Calculations on Fe1 Li16 Nb1 O41 Si8 Ti6 (space group Pm) with r2SCAN yield a largest atomic moment of 3.78 μB, a magnetisation of 0.00 T and a lead of parallel spins over the best other order of -31 meV per magnetic atom.
Calculations on Ca3 Ga1 La1 Sb4 (space group Cc) with r2SCAN yield an energy of formation of -1.10 eV/atom.